DFT results

| compound | case | theory | isotropic part of the ¹⁷O hyperfine tensor [MHz] | ¹⁷O dipolar hyperfine coupling T (A∥ = a_iso + 2T) [MHz] | ¹⁷O NQCC [MHz] | ∫(ρ↑ − ρ↓) dV over the atom's Voronoi cell [electrons] |
|---|---|---|---|---|---|---|
| m-HfO2 | fluorine at the oxygen position complexed with scandium at the hafnium position, charge -1, spin 1/2, on the O site with 3 Hf at a mean 2.08 Å, about C1 symmetry, nucleus: O with 4 Hf at 2.12 to 2.28 Å, 2.13 Å from the atom with the most spin | DD-PBE0 on HSE06 geometries | -4.15 | -7.06 | 0.38 | 0.089 |